Computed values

## PtS₃Tl₂ in #11
r2SCAN meta-GGA results
enthalpy of formation: -0.41 eV atom⁻¹

## Na2LiSb in P63/mmc
r2SCAN+rVV10 results
enthalpy of formation: -0.63 eV atom⁻¹

## AgCd₂InSe₄ in #121
r2SCAN+rVV10 results
enthalpy of formation: -0.61 eV atom⁻¹

## As₂Li₂O₁₂Pd₃ in #2
r2SCAN meta-GGA results
enthalpy of formation: -1.09 eV atom⁻¹

## Fe₂NiO₄ in #51
r2SCAN+U results
enthalpy of formation: -1.54 eV atom⁻¹
experiment: Fe2NiO4 (trevorite, Fd-3m): formation enthalpy -1070.5 kJ/mol, or -1.585 eV/atom (298 K)

## C₁₈Cl₁₆Mg₇Na₂ in #164
r2SCAN+rVV10 results
enthalpy of formation: -1.25 eV atom⁻¹

## Cl₄Li₄MnO in #8
r2SCAN meta-GGA results
enthalpy of formation: -2.00 eV atom⁻¹

## AgF₃Pd in #74
r2SCAN meta-GGA results
enthalpy of formation: -1.32 eV atom⁻¹